DFT results

PBEsol predicts that the (100) surface of AgCuS (Cmcm) (3.9 Å film) has a mean nearest-neighbour (NN) spacing of 2.217 Å, a distance between the top and bottom atomic planes of the slab of 3.037 Å and a minimum interatomic distance of 2.149 Å.
rev-vdW-DF2 predicts that 2H-WSSe has a hole effective mass (harmonic mean over directions) of 0.706 m₀.
PBE gives the (010) facet of monoclinic HfTi<sub>3</sub>N<sub>4</sub> (C2/m) (7.7 Å slab) a mean nearest-neighbour (NN) spacing of 2.038 Å, a distance between the top and bottom atomic planes of the slab of 6.168 Å and a minimum interatomic distance of 1.961 Å.
PBEsol gives a neutral O monovacancy (V<sub>O</sub>) (site 3 of 3) in thortveitite (Sc<sub>2</sub>Si<sub>2</sub>O<sub>7</sub>) (33-atom host supercell, chemical potentials taken from the elemental phases) an E<sub>f</sub> of 5.96 eV.
PBE predicts that a substitutional Se impurity at the B site (Se<sub>B</sub>) in hexagonal ReB<sub>2</sub> (P6<sub>3</sub>/mmc) (sublattice concentration 1/16) has an average DOS within approximately ±0.4 eV of the Fermi level of 0.163 states/eV per atom.
LDA gives trigonal TiZrS<sub>2</sub>Se<sub>2</sub> (P-3m1) an average DOS within approximately ±0.4 eV of the Fermi level of 0.273 states/eV per atom.
MACE-MPA-0 (machine-learned potential) predicts that the (111) facet of delta-TiH<sub>2</sub> (Fm-3m) (5.1 Å slab) has an E<sub>surf</sub> of 1.37 J/m2.
PBE+D3(BJ) predicts that monoclinic WMoS<sub>4</sub> (C2/m) has an average spacing between adjacent layers of 6.049 Å.
r2SCAN predicts that an ultrathin sheet of rhombohedral CdCl<sub>2</sub> (R-3m) (3-layer) has an average electron effective mass of 0.40 m₀.
PBEsol predicts that a substitutional P impurity at the Si site (P<sub>Si</sub>) (next to 1 Ge and 3 Si) in rhombohedral Si<sub>2</sub>CGe (R3m) (sublattice concentration 1/14) has an average DOS within approximately ±0.4 eV of the Fermi level of 0.178 states/eV per atom.
rVV10 gives a sheet of AuI (P42/ncm) (2 layers) a hole effective mass (harmonic mean over directions) of 0.363 m₀.
RPBE gives a neutral N monovacancy (V<sub>N</sub>) in wurtzite AlN (P6<sub>3</sub>mc) (36-atom simulation cell) a net spin magnetisation per cell of 1 Bohr magnetons and a largest local spin magnetic moment μ<sub>spin</sub> of 0.166 Bohr magnetons.
PBEsol gives the (100) facet of tetragonal Co<sub>2</sub>NiSi<sub>6</sub> (I4/mmm) (7.6 Å slab) an electron work function of 5.16 eV.
RPBE gives a substitutional Zn impurity at the Au site (Zn<sub>Au</sub>) in tetragonal W<sub>2</sub>AuAl<sub>5</sub> (P4/mmm) (sublattice concentration 1/4) an average DOS within approximately ±0.4 eV of the Fermi level of 0.254 states/eV per atom.
MACE-MPA-0 (machine-learned potential) predicts that the (001) facet of orthorhombic BaCuO<sub>2</sub> (Cmcm) (4.0 Å slab) has an E<sub>surf</sub> of 0.58 J/m2.
MACE-MPA-0 (machine-learned potential) gives orthorhombic ScVSi<sub>4</sub> (F222) a frequency of the lowest Γ-point optical mode (negative values denote imaginary frequencies) of 145.1 cm-1.